Compound & Symmetry & Case & Method & Result \\
\hline
Mo$_{3}$Al & Pm$\bar{3}$n, #223 & beryllium diffusion via vacancies, starting from Be on Mo's site and a vacancy of Mo, whose lowest pair has Be moved to Al's site & r2SCAN meta-GGA & Bader charge of Be (in the lowest state) 0.62 e; magnetic moment of Be (in the lowest state) 0 μB; relaxation volume (in the lowest state) -7.8 Å³; shortest Be-Al distance (in the lowest state) 2.62 Å; shortest Be-Mo distance (in the lowest state) 2.64 Å \\
MoN & Pnma & Be migration by the interstitial mechanism, axes b < c < a & r2SCAN meta-GGA & Bader charge of Be (at the transition state) 1.31 e; magnetic moment of Be (at the transition state) 0 μB; relaxation volume (at the transition state) 12.9 Å³; shortest Be-N distance (at the transition state) 1.43 Å \\
MoSi$_{2}$ & I4/mmm, #139 & beryllium interstitial migration & r2SCAN meta-GGA & Bader charge of Be (in the lowest state) 1.35 e; magnetic moment of Be (in the lowest state) 0 μB; relaxation volume (in the lowest state) 9.3 Å³; shortest Be-Si distance (in the lowest state) 2.02 Å; shortest Be-Mo distance (in the lowest state) 2.50 Å \\
IrSi & Pnma & Be on Ir's site & r2SCAN meta-GGA & Bader charge of Be 1.57 e; magnetic moment of Be 0 μB; relaxation volume -0.9 Å³; shortest Be-Si distance 2.34 Å; shortest Be-Ir distance 2.58 Å \\